Calculated properties

| crystal | symmetry | case | method | electron affinity [eV] |
|---|---|---|---|---|
| Rb5Sr2Bi3 | I4/mmm, #139 | (100) surface plane, 11.7 Å film | PBEsol | 2.5 |